Calculated properties

| formula | theory | remark | work of separation [J/m²] |
|---|---|---|---|
| (552)[1-10] STGB in β-Sn | RPBE | not checked against measurements; the work of separation may be too high; may depend on the cell's size; the boundary is a wide layer | 0.50 |